DFT results

DFT-HSE06 predicts that Sr substituting for Ga (Sr_Ga) in GaN (gallium mononitride) has a closest strontium–nitrogen distance, charge state +1 of 2.29 Å, a Δr(Sr) from the lattice site, q = +1 of 0.15 Å, a closest strontium–nitrogen distance, charge state 0 of 2.28 Å, a Δr(Sr) from the lattice site, q = 0 of 0.20 Å, a closest strontium–nitrogen distance, charge state -1 of 2.27 Å and a Δr(Sr) from the lattice site, q = -1 of 0.03 Å.